First-principles data

Be4ZnSe5 (#119); mBJ; theoretical electronic band gap 3.46 eV
La2Ru2PbSi (#99); r²SCAN; theoretical electronic band gap 0.00 eV
Y2NiAl4Ge2 (I4/mmm); optPBE-vdW; theoretical electronic band gap 0.00 eV
Ta3Nb7 (C2/m); BEEF-vdW; theoretical electronic band gap 0.00 eV
Dy2Si2O7 (#12); HSE06; theoretical electronic band gap 6.01 eV
Fe3Co3Cu4 (#156), on the lattice of Fe3Co3Pd4; PBEsol; theoretical electronic band gap 0.00 eV
Cs3NbO4 (#44), -0.75% biaxial strain in the (001) plane; Hartree-Fock; theoretical electronic band gap 12.00 eV
Cs3Tl2GaO6 (C2/m); HSE06; theoretical electronic band gap 2.40 eV
LiRhSe2 (#164), at 4 GPa; vdW-DF-cx; theoretical electronic band gap 0.40 eV
Sr2PtAuZn12 (#139); HSE03; theoretical electronic band gap 0.00 eV
Mg3Nb6O11 (#164), +0.75% biaxial strain in the (10-10) plane; LC-ωPBE; theoretical electronic band gap 6.39 eV
Si2H4O2SSe (#7), at 2 GPa; optB88-vdW; theoretical electronic band gap 3.25 eV
C2H2Cl4 (#14); DD-r2SCANH; theoretical electronic band gap 8.74 eV
Sb2Si3S9 (#176), +2% biaxial strain in the (0001) plane, other dimensions held; HSE06+D3(BJ); theoretical electronic band gap 2.87 eV
C6H18BGaO (P21/c), at 2 GPa; HSE06+D3; theoretical electronic band gap 7.19 eV
ErOH (F-43m); LDA (VWN); theoretical electronic band gap 0.00 eV